binary-encounter-Bethe (BEB) theory on G0W0 levels//ωB97X-D3(BJ) run on gaseous Y(EtCp), name: (ethylcyclopentadienyl)yttrium (remark: not checked against measurements; a ground state's spin is unsure) finished: total electron-impact ionization cross section at 8 eV = 2.67 Å², total electron-impact ionization cross section at 10 eV = 4.55 Å², total electron-impact ionization cross section at 12 eV = 6.31 Å², total electron-impact ionization cross section at 15 eV = 9.13 Å², total electron-impact ionization cross section at 20 eV = 13.9 Å², total electron-impact ionization cross section at 30 eV = 19.9 Å²
binary-encounter-Bethe (BEB) theory on G0W0 levels//ωB97X-D3(BJ) run on gaseous SbBr3, name: antimony tribromide (remark: this method missed its lab check) finished: peak total electron-impact ionization cross section = 17.5 Å²
dielectric-dependent range-separated hybrid r2SCAN run on tellurium ad-atom on a single freestanding sheet of 2H-phase WSe2 (remark: such values missed their lab check) finished: transition level above valence band (0/-1) = 2.34 eV, transition level below conduction band (0/-1) = 0.23 eV, transition level relative to the vacuum level (0/-1) = -3.42 eV
DFT-HSE06 run on β-Ga2O3 (space group C2/m), In on Ga's site next to Li on Ga's site, charge -1, spin 1/2, on the Ga site with 4 O at a mean 1.84 Å and the Ga site with 6 O at a mean 2.00 Å, about C1 symmetry, nucleus: O with 2 Ga at 1.78 to 1.84 Å and 1 Li at 1.83 Å, 2.77 Å from the atom with the most spin finished: net p spin on the atom (in its PAW sphere) = 0.041 electrons
HSE06-D3(BJ)//r2SCAN+rVV10 run on HfF4(100) facet, reaction Hf* + 4 F* + H2O(g) → Hf vacancy + HfF3(OH)(g) + HF(g) at a top Hf atom (originally bonded to 6 F), lateral cell area of 1.52 nm² (remark: r2SCAN+rVV10 missed its lab check on which materials etch) finished: overall reaction energy per atom removed = 3.68 eV
r2SCAN with semicore states run on amorphous In-Ga-Zn oxide (In:Ga:Zn = 1:3:2), O atom (bonded to 2 Ga and 1 Zn at 1.86 to 1.99 Å), defect-free, quenched sample 6 (remark: such values missed their lab check; a learned potential made the glass) finished: quadrupole coupling C_Q of ¹⁷O = 4.75 MHz
HSE06-D3(BJ)//r2SCAN+rVV10 with a CCSD(T) cluster correction run on (101)-oriented alpha-cristobalite SiO2 with a silanol number of 4.9 OH/nm2 (all single silanols), reaction O-Si(OH)(OEt)2* + H2O → O-Si(OH)2(OEt)* + EtOH (co-reactant's ligand exchange; following O-H* + Si(OEt)4 → O-Si(OEt)3* + EtOH and then O-Si(OEt)3* + H2O → O-Si(OH)(OEt)2* + EtOH; the grafted Si is bonded to one O of the surface), periodic cell with a 1.63 nm² cross section (remark: not checked against measurements) finished: adsorption energy before reaction (negative if bound) = -0.74 eV, reaction energy (from the separated reactants to the separated products) = 0.32 eV, reaction energy (from the separated reactants to the adsorbed products, before desorption) = -0.64 eV, desorption energy of the gaseous product = 0.96 eV
PBEsol ΔSCF on HSE06 geometries run on SiO2/Si3N4 interface, Si atom (bonded to 1 O at 1.62 Å and 3 N at 1.72 to 1.79 Å; bonded to the added O; 3.1 Å into the amorphous Si3N4 from the interface) at interstitial O (charge 0; 2.4 Å into the amorphous Si3N4 from the interface) in a stack (remark: atoms' shifts narrowly missed their lab check; one small model of the interface; atoms move off their sites; the frozen core made Si's shifts 12% too large in test molecules) finished: core-level Si 2p binding-energy shift (relative to the same atom without the defect) = 0.24 eV, initial-state part of the Si 2p shift (relative to the same atom without the defect) = 0.13 eV, final-state (screening) part of the Si 2p shift (relative to the same atom without the defect) = 0.11 eV
r2SCAN + harmonic transition-state theory run on one additional Ar atom incorporated in an amorphous WSi2 matrix, averaged over cells, tunneling neglected (remark: not checked against measurements; a site's energy may be too low, if the glass itself settled; a cell of the glass isn't fully settled; the settled glass's own saddles weren't calculated, which makes the barrier unsure; a most stable site has a host atom moved to another place, and a lower one may have been missed; the chain of hops may not join up in DFT; mostly host atoms move at a saddle, so the prefactor is poor; for H in metallic glasses such barriers are mostly above the measured ones; a learned potential made the glass; may be off by several orders of magnitude) finished: log10 of the diffusivity in m²/s (25 °C) = -87.8, log10 of the diffusivity in m²/s (100 °C) = -71.5, log10 of the diffusivity in m²/s (400 °C) = -42.7
PBE0-D3(BJ)//ωB97X-D3(BJ) run on gas-phase reaction Nb(OH)2Cl3 + H2O → Nb(OH)3Cl2 + HCl (remark: the same calculation in ωB97M-V missed its lab check on activation energies; the saddle lies below the separated products) finished: activation enthalpy at 298 K (from separated reactants, singlet path) = 3.2 kJ/mol
DFT-r2SCAN run on α-germanium, complex of a substitutional C impurity and a substitutional As impurity, total magnetic moment 1 μB for q = 0 and 0 μB for q = -1 (remark: the pair isn't bound at some charges; such energies were too low in their lab check) finished: vertical photoionization energy (electron release from charge -1) = 0.15 eV, vertical emission energy if radiative (hole capture at charge -1) = 0.30 eV
ωB97X-D3(BJ) run on exchange reaction GaHF2(g) + SiH4(g) → GaH2F(g) + SiH3F(g) finished: Ga-H distance (new bond in the first product) = 1.55 Å, Ga-H Mayer bond order (new bond in the first product) = 0.96, Hirshfeld charge on the Ga in the first product = 0.54 e, Si-F distance (new bond in the second product) = 1.61 Å, Si-F Mayer bond order (new bond in the second product) = 1.06, Hirshfeld charge on the Si in the second product = 0.43 e
PBEsol on HSE06 geometries run on elemental silicon-I, complex of a Ni interstitial defect and a substitutional S impurity, charge +1, spin 1/2, about C1 symmetry, nucleus: Si with 4 Si at 2.35 to 2.37 Å, 4.79 Å from the atom with the most spin (remark: the isotropic part lacks core polarization) finished: isotropic ²⁹Si hyperfine coupling a = -38.4 MHz, axial ²⁹Si hyperfine coupling b (A∥ = a + 2b) = -2.50 MHz
harmonic transition-state theory on rev-vdW-DF2 run on SiH2I–I bond-breaking step SiH2I2* → SiH2I* + I* on Si-terminated NbSi2(10-12) with 7.8 CH3 nm⁻² preadsorbed, simulation cell of 1.53 nm² in the surface plane (remark: this method missed its lab check on clean surfaces' barriers; the surface itself rearranges; an adsorbed state may be short-lived; the saddle has no imaginary mode on a rigid slab; the layer rearranges into a higher form than its reference, and a lower one may exist; may include a further rebuilding of the surface; an earlier saddle may be higher) finished: log10 of the backward rate constant in s⁻¹ (300 °C, per site at unit coverages) = -2.3
DFT-r2SCAN run on 4H-carborundum, complex of a P substitutional on Si and a C-on-Si antisite, kk configuration on Si sites, total magnetic moment 0 μ_B for q = +1 and 1 μ_B for q = 0 (remark: one charge is never the lowest (negative U); such values missed their lab check) finished: relaxation energy (charge +1, from the geometry of charge 0) = 1.07 eV, Huang Rhys factor (charge +1, from the geometry of charge 0) = 16, effective phonon energy (charge +1, along the +1/0 configuration coordinate) = 66 meV, effective phonon energy (charge 0, along the +1/0 configuration coordinate) = 45 meV, emission width at 0 K (hole capture at charge 0) = 0.38 eV
rev-vdW-DF2 run on Ni(CH3C(O)CHC(CH2)O) adsorbed on Al-terminated NiAl(100) finished: net Bader charge on the adsorbate = -4.62 e, work function change on adsorption (one adsorbate per 1.0 nm²) = -0.33 eV, highest harmonic wavenumber of the adsorbate = 3022 cm-1
DFT-r2SCAN run on C substituting for O in a stack of a-HfO2 and a-SiO2 between TiN(001) electrodes, with 1.7 extra O per nm², in the electrode's outer plane at interface 2 (with the amorphous SiO2), at a site bonded to 1 Si + 1 Ti, 8.6×10¹³ per cm² (remark: one site in one model; the defect moves or rebonds away from this site; includes a wider rearrangement of the stack; not checked against measurements) finished: formation energy at the electrode's Fermi level (against graphite and O2 molecules) = 6.60 eV
DFT-r2SCAN run on the Σ3 (11-1)/(-1-15)[1-10] asymmetric tilt grain boundary in fcc Cu, pulled along its normal at 0 K with the lateral lattice held, 39-site bicrystal 2.5 Å across at its narrowest with boundaries 14 Å apart (remark: not checked against measurements) finished: change in the ideal tensile strength from the weaker perfect grain's (that being pulled the same way in its smallest cell) = -29.5 %
r2SCAN+rVV10//rev-vdW-DF2 run on splitting of CH2NH2* into CH2* and NH2* on the scandium/silicon-terminated (010) face of ScSi (c the shortest axis, b the longest) (remark: the same calculation in rev-vdW-DF2 missed its lab check) finished: activation barrier from the adsorbed reactant = 1.26 eV
DFT-r2SCAN run on interstitial H at the (011) twin boundary in monoclinic HfO2, most stable interstitial site, charge -1, one solute atom per 1.13 nm² (remark: not checked against measurements; no finite-size charge correction; the two grains differ in potential) finished: segregation energy from an interstitial site in bulk HfO2 (negative if bound) = -0.80 eV
r2SCAN-D4//ωB97X-D3(BJ) run on formation of OsO3(NH2NH)(OH) from OsO4 and N2H4 via gas-phase addition (remark: not checked against measurements; a species has a lower, rearranged form) finished: reaction enthalpy at 298 K = 28.2 kJ/mol
PBEsol (partly with r2SCAN force constants) + T-matrix and Boltzmann transport run on zinc-blende GaAs (space group F-43m), Ir on Ga's site, neutral, 1e20 defects/cm³ (remark: the same calculation in r2SCAN missed its lab check; rough, as its electronic state depends on the k-points; the force constants are rough; sensitive to a small gap between the defect's levels) finished: reduction of the lattice thermal conductivity at 300 K = 62 %, added thermal resistivity at 300 K = 46 m K/kW
r2SCAN+rVV10 run on SnF4(001) facet, reaction Sn* + 4 F* + 4 SiBr4(g) → Sn vacancy + SnBr4(g) + 4 SiFBr3(g) at a top Sn atom (originally bonded to 6 F), lateral cell area of 1.65 nm² (remark: this method missed its lab check on which materials etch) finished: overall reaction energy per atom removed = 0.21 eV
DFT-r2SCAN run on amorphous GaZnO_x (Ga/Zn = 1/2), H atom (of a hydroxyl; nearest O at 0.974 and 2.22 Å; its O has Ga at 1.87 Å (which has 4 O), Zn at 2.08 Å (4 O), Zn at 2.20 Å (4 O)) at interstitial H (charge +1; as a hydroxyl; nearest metals Zn at 2.5 Å, Ga at 2.5 Å, Zn at 2.6 Å, Zn at 2.9 Å and Zn at 3.1 Å) (remark: such values missed their lab check, which had only other elements; a learned potential made the glass) finished: quadrupole coupling C_Q of ²H = 0.275 MHz, field-gradient asymmetry η = 0.01
transition-state theory with Eckart tunneling on CCSD(T)//ωB97X-D3(BJ) run on the gas-phase protolysis GaFI2 + HI → GaI3 + HF (remark: the same calculation in ωB97M-V missed its lab check on rates; overstated, as the saddle lies below the reactants; its basis overbinds saddles with such heavy atoms, so the barrier is probably too low) finished: log10 of the rate constant in cm³ molecule⁻¹ s⁻¹ (100 °C, high-pressure limit) = -12.7, log10 of the rate constant in cm³ molecule⁻¹ s⁻¹ (200 °C, high-pressure limit) = -12.9, log10 of the rate constant in cm³ molecule⁻¹ s⁻¹ (300 °C, high-pressure limit) = -13.0, log10 of the rate constant in cm³ molecule⁻¹ s⁻¹ (400 °C, high-pressure limit) = -13.0
r2SCAN+rVV10 run on amorphous InGaZnO4 slab bearing 6.9 OH per square nanometer of surface, band of the bend of OH bonded to Al and In (one mode per cell) at the reacting site before the step O-H* + O-AlMe2* → (O)2AlMe* + CH4 (earlier: AlMe3 monomer binds at O-H and loses Me as CH4), lateral cell size 1.2 nm² (remark: one small patch, and a learned potential made the glass; noisy force constants) finished: share of the named motion in the band = 68 %
DFT-r2SCAN run on W on Ga's site with added H near the interface of amorphous Al2O3 on β-Ga2O3(-201), at a depth of 2.3 Å inside the β-Ga2O3, measured from interface 1 (remark: one site in one model; the passivant doesn't stay bonded at the defect; its depth differs with its charge; not checked against measurements) finished: passivation reaction energy (negative if exothermic) exchanging atoms with H2 molecules (Fermi level at mid-gap of β-Ga2O3) = -0.60 eV
DFT-r2SCAN run on Al/P co-substituted Pca2₁ Hf0.5Zr0.5O2 (Al on 6.25% of cation sites, P on 6.25% of cation sites), unstressed, one Hf14Zr14Al2P2O64 special quasi-random structure, single-domain, long axis labelled 1, positive 3 along the polarization relative to the fluorite parent phase (remark: not checked against measurements) finished: piezoelectric constant e31 = -2.86 C/m², piezoelectric constant e32 = -2.12 C/m², piezoelectric constant e15 = -0.48 C/m², piezoelectric constant e24 = 0.47 C/m²
optB86b-vdW on r2SCAN geometries run on TiSi (space group Pnma), Pt migration by the vacancy mechanism, on Si's site, paired with a vacancy of Si, axes b < c < a (remark: not checked against measurements) finished: solute-vacancy binding energy (positive if they attract) = 0.26 eV
DFT-HSE06 run on hexagonal boron nitride, complex of a B-on-N antisite and a B-on-N antisite, at the measured lattice, charge +1, spin 1/2, about Cs symmetry, nucleus: N with 3 B at 1.33 to 1.44 Å, 2.73 Å from the atom with the most spin finished: principal ¹⁴N hyperfine value (smallest in size) = -1.91 MHz, principal ¹⁴N hyperfine value (middle in size) = -2.26 MHz, principal ¹⁴N hyperfine value (largest in size) = 13.5 MHz, core-polarization part of the isotropic ¹⁴N hyperfine coupling = -5.13 MHz
binary-encounter-Bethe (BEB) theory on Hartree-Fock orbitals with an ωB97M-V threshold run on gaseous Ti(OMe)4(SMe2), name: (dimethyl sulfide)tetramethoxotitanium (remark: not checked against measurements) finished: electron-impact ionization rate coefficient (Maxwellian electrons, kT = 2 eV) = 5.8e-16 m³/s, electron-impact ionization rate coefficient (Maxwellian electrons, kT = 3 eV) = 4.7e-15 m³/s, electron-impact ionization rate coefficient (Maxwellian electrons, kT = 5 eV) = 3.3e-14 m³/s, electron-impact ionization rate coefficient (Maxwellian electrons, kT = 10 eV) = 1.8e-13 m³/s
DFT-PBEsol run on Mn_4 cluster supported on a MoSe2 monolayer, no reaction with the surface (remark: the same calculation in r2SCAN+rVV10 missed its lab check) finished: energy of the heaped or upright form less the flat-lying form = -0.50 eV